Simulation summary

RaThAs2 in R-3m
functional: r²SCAN+rVV10
E(VB) − E(VB−1): 0.00 eV

Ca6Te5 in C2/m
functional: r²SCAN+rVV10
E(VB) − E(VB−1): 2.04 eV

potassium sodium cadmium bromide K₂NaCdBr₅ in Cmc2₁
functional: r²SCAN+rVV10
E(VB) − E(VB−1): 0.00 eV

F₆GeHg₃S₂ in P3̄m1
functional: r²SCAN+rVV10
E(VB) − E(VB−1): 0.00 eV